First-principles data

Na₄LiVCl₈ (No. 65) | r2SCAN+U | minimum vanadium–chlorine bond distance d_min: 2.39 Å | minimum lithium–chlorine bond distance d_min: 2.48 Å | minimum sodium–chlorine bond distance d_min: 2.73 Å
CuMgInF6 (P42nm) | r2SCAN | minimum magnesium–fluorine bond distance d_min: 1.97 Å | minimum indium–fluorine bond distance d_min: 2.08 Å | minimum copper–fluorine bond distance d_min: 2.14 Å
Ag₂Ga₂Bi (No. 127) | r2SCAN | minimum silver–gallium bond distance d_min: 2.81 Å | minimum silver–bismuth bond distance d_min: 3.14 Å
MnFe3As4 (Pm) | r2SCAN | minimum iron–arsenic bond distance d_min: 2.37 Å | minimum manganese–arsenic bond distance d_min: 2.44 Å
BaCo₂AsP (No. 107) | r2SCAN | minimum cobalt–phosphorus bond distance d_min: 2.19 Å | minimum cobalt–arsenic bond distance d_min: 2.31 Å | minimum barium–phosphorus bond distance d_min: 3.38 Å
C₄H₂N₂NiO₅S (No. 4) | r2SCAN+rVV10 | minimum oxygen–hydrogen bond distance d_min: 0.99 Å | minimum carbon–oxygen bond distance d_min: 1.23 Å | minimum carbon–nitrogen bond distance d_min: 1.33 Å | minimum nitrogen–sulfur bond distance d_min: 1.62 Å | minimum nickel–oxygen bond distance d_min: 2.00 Å
Nb₂FeIr₅ (No. 38) | r2SCAN | minimum iron–iridium bond distance d_min: 2.69 Å | shortest Ir–Ir distance: 2.69 Å | minimum niobium–iridium bond distance d_min: 2.73 Å
NaAlNpO₅ (No. 15) | r2SCAN | minimum aluminum–oxygen bond distance d_min: 1.76 Å | minimum neptunium–oxygen bond distance d_min: 2.03 Å | minimum sodium–oxygen bond distance d_min: 2.31 Å
WMo₂Br₁₂ (No. 162) | r2SCAN+U+rVV10 | minimum tungsten–bromine bond distance d_min: 2.46 Å | minimum molybdenum–bromine bond distance d_min: 2.62 Å
C₂₀H₁₄N₄O₄ (No. 2) | r2SCAN+rVV10 | minimum carbon–hydrogen bond distance d_min: 1.08 Å | minimum oxygen–nitrogen bond distance d_min: 1.23 Å | minimum carbon–nitrogen bond distance d_min: 1.28 Å | shortest C–C distance: 1.38 Å
W8Ru (I4/mmm) | r2SCAN | shortest W–W distance: 2.70 Å | minimum tungsten–ruthenium bond distance d_min: 2.75 Å
CaAg₁₂ (No. 139) | r2SCAN | shortest Ag–Ag distance: 2.74 Å | minimum calcium–silver bond distance d_min: 3.34 Å